[B3LYP-D4/C-PCM] acid-hydrolysis transition state for the Cd-S bond of Cd(OH)(H2O)2-SH (CdS cluster) with H3O⁺ in water, 3 further explicit waters, etchant at 1 mol/L, hydrolysis; at this point: 2 Cd-O bonds form and Cd-S breaks: Cd–S(leaving group) distance = 3.284 Å, magnitude of the imaginary wavenumber = 74 1/cm